Computed values

Compound & Theory & Remark & Result \\
\hline
gas-phase reaction Sn(nPr)4 → SnH(nPr)3 + propene & ωB97M(2)//PBE0-D3(BJ) & not checked against measurements & one-step activation enthalpy at 298 K 305.7 kJ mol⁻¹ \\
gas-phase reaction Si3H8 + NH3 → SiH(SiH3)2(NH2) + H2 & PBE0-D3(BJ) & not checked against measurements; the barrier from the reactants' complex may be much higher & one-step enthalpic barrier at 298 K, measured from the isolated reactants 137.5 kJ mol⁻¹; S(TS) − ΣS(separated reactants) at 298 K and 1 bar, one step -156 J/(mol K) \\
gas-phase reaction Hf(NMe2)4 + H2S → Hf(NMe2)3(SH) + HNMe2 & PBE0-D3(BJ) & not checked against measurements; the reactants first form a complex; the barrier from the reactants' complex may be much higher & one-step enthalpic barrier at 298 K, measured from the isolated reactants -12.5 kJ mol⁻¹; S(TS) − ΣS(separated reactants) at 298 K and 1 bar, one step -162 J/(mol K) \\
the gas-phase reaction GaI3 + H2S → GaI2(SH) + HI & ωB97M-V//PBE0-D3(BJ) & not checked against measurements; the barrier from the reactants' complex may be much higher & one-step enthalpic barrier at 298 K, measured from the isolated reactants 38.6 kJ mol⁻¹; single-step activation free energy from separated reactants at 298 K and 1 bar 81 kJ mol⁻¹; single-step activation free energy from separated reactants at 500 K and 1 bar 111 kJ mol⁻¹; single-step activation free energy from separated reactants at 700 K and 1 bar 141 kJ mol⁻¹ \\